Calculated properties

bare m-HfO$_{2}$($\bar{1}$11) surface, surface Hf atom (bonded to 6 O, and to Cl of the adsorbate; 1.3 Å below the adsorbate-free surface's top heavy atom; one of 2 alike) beside intact adsorbed BCl3, coverage 0.76 per nm²
functional: r2SCAN ΔSCF on r2SCAN+rVV10 geometries
remark: its lab check passed, but had no case like this; less sure for a transition metal in a compound
core-level Hf 4f7/2 binding-energy shift (relative to the substrate's own line): 0.13 eV
initial-state part of the Hf 4f7/2 shift (relative to the substrate's own line): 0.10 eV
final-state (screening) part of the Hf 4f7/2 shift (relative to the substrate's own line): 0.03 eV